Relaxed structures from a DFT study of Ni on Sn's site in SnO2 (P42/mnm)

They can include metastable forms, forms that only their symmetry keeps from distorting, and reference structures, such as a clean host or a free molecule. Many lattices were held, and may come from another functional. Learned potentials proposed many of the starting structures, and made any amorphous part.

A supercell with the defect (1 Ni, 80 O and 39 Sn atoms, charge -2, net moment 2 μB), relaxed in HSE06:
120
Lattice="9.5191 -4.7596 -6.4013 -4.7596 -9.5191 6.4013 -9.5191 4.7596 -6.4013" pbc="T T T"
O 0.928 -0.934 -11.177
Sn 0 0 -9.662
O 1.462 -3.327 -9.591
O -1.473 -1.459 -9.588
O -3.323 1.475 -9.588
O -3.831 -5.663 -8.008
O -0.929 -3.834 -8.001
O 3.82 -3.838 -7.995
Sn -2.393 -2.373 -8.008
Sn 2.365 -2.375 -8.004
O -3.86 -0.913 -7.995
O 0.916 -0.919 -8.004
O -5.708 0.936 -8.004
O -3.284 -8.052 -6.402
O -1.441 -6.211 -6.401
O 3.301 -6.216 -6.401
Sn -4.759 -4.769 -6.401
Sn -0.012 -4.761 -6.401
Sn 4.767 -4.751 -6.401
O -3.308 -3.298 -6.401
O 1.446 -3.301 -6.401
O 6.192 -3.279 -6.401
O -1.471 -1.456 -6.402
O -6.228 -1.449 -6.401
Sn -4.785 0.03 -6.401
Sn 0 0 -6.402
O -8.048 1.428 -6.401
O -3.301 1.462 -6.401
O -5.688 -8.585 -4.775
O -0.9 -8.606 -4.79
O 3.834 -8.597 -4.804
Sn -7.093 -7.179 -4.802
Sn -2.406 -7.177 -4.825
Sn 2.38 -7.139 -4.803
Sn 7.165 -7.102 -4.825
O -3.831 -5.664 -4.794
O 0.926 -5.682 -4.803
O 5.66 -5.673 -4.79
O -5.672 -3.822 -4.8
O -0.928 -3.833 -4.801
O 3.82 -3.838 -4.808
Sn -7.139 -2.38 -4.801
Sn -2.394 -2.373 -4.795
Sn 2.364 -2.375 -4.799
O -8.607 -0.938 -4.8
O -3.86 -0.913 -4.808
O 0.915 -0.92 -4.798
O -5.708 0.936 -4.798
Sn -7.185 2.419 -4.802
O -1.437 -10.994 -3.187
Sn 0.015 -9.54 -3.197
Sn 4.769 -9.512 -3.205
O -3.287 -8.059 -3.187
O 1.465 -8.066 -3.2
O 6.216 -8.049 -3.219
O -6.221 -6.192 -3.189
O -1.456 -6.23 -3.218
O 3.295 -6.213 -3.201
Sn -9.504 -4.781 -3.204
Sn -4.75 -4.753 -3.196
Sn -0.009 -4.767 -3.205
Sn 4.744 -4.739 -3.197
O -8.054 -3.306 -3.201
O -3.303 -3.289 -3.183
O 1.462 -3.327 -3.212
O -10.975 -1.47 -3.183
O -6.224 -1.453 -3.201
O -1.474 -1.46 -3.215
Sn -9.528 -0.007 -3.197
Sn -4.775 0.021 -3.204
O -3.323 1.475 -3.214
Sn 0 0 -3.141
Sn 2.425 -11.938 -1.6
O 0.949 -10.455 -1.603
O -5.675 -8.6 -1.603
O -0.9 -8.606 -1.594
O 3.848 -8.581 -1.601
Sn -7.124 -7.144 -1.602
Sn -2.366 -7.147 -1.606
Sn 2.38 -7.139 -1.6
O -8.579 -5.681 -1.593
O -3.831 -5.686 -1.6
O 0.912 -5.697 -1.601
O -0.928 -3.855 -1.607
O -10.419 -3.846 -1.611
O -5.685 -3.837 -1.598
Sn -11.925 -2.417 -1.577
Sn -7.14 -2.38 -1.599
Sn -2.354 -2.342 -1.577
Sn 2.333 -2.341 -1.6
O -8.594 -0.922 -1.598
O -3.86 -0.913 -1.611
O 0.927 -0.934 -1.626
O -1.458 -10.981 0
O 3.288 -10.948 0
Sn 0.026 -9.549 0
O -3.288 -8.063 0
O 1.469 -8.07 0
O -10.952 -6.24 0
O -6.205 -6.218 0
O -1.451 -6.222 0
Sn -9.527 -4.769 0
Sn -4.748 -4.758 0
Sn 0 -4.75 0
O -8.061 -3.303 0
O -3.318 -3.308 0
O -1.476 -1.467 0
Ni 0 0 0
O 0.949 -10.455 1.603
O -5.675 -8.6 1.603
O -0.9 -8.606 1.594
Sn -7.124 -7.144 1.602
Sn -2.366 -7.147 1.606
O -8.579 -5.681 1.594
O -3.831 -5.686 1.6
O -0.928 -3.855 1.607
O -1.437 -10.994 3.187
O -3.287 -8.059 3.187
O -6.221 -6.192 3.189
O -5.688 -8.586 4.775
